Computed values

We ran TASK on r2SCAN geometries on Zn-doped GaAlAs2 (P-4m2, 3.12% of Al sites substituted, 3.4×10²⁰ cm⁻³) (ordered alloy, periodic array of neutral dopants, at the undoped r2SCAN lattice, no spin-orbit coupling) (remark: not checked against measurements) and found that its Fermi level below the valence band edge (undoped host with as many holes in rigid bands) is 0.126 eV and its density of states at the Fermi level (undoped host with as many holes in rigid bands) is 4.5e+21 per eV per cm³.